First-principles data

According to HSE, Mg$_2$Zn$_5$S$_7$ [R3m] (using the Mg$_2$Cd$_5$S$_7$ cell parameters) has an average distance from each atom to its closest neighbor of 2.490 Å and a mean bond length between the Zn site and its 4 nearest neighbours of 2.504 Å.
According to SCAN, Ti4Ru [R-3m] has a density of states within about 0.4 eV of the Fermi energy of 0.955 states/eV per atom.